Simulation summary

1. monoclinic BaNi2As2(001) surface [C2/m, monoclinic], 3.9 Å thick layer: PBE surface energy 0.61 J m⁻²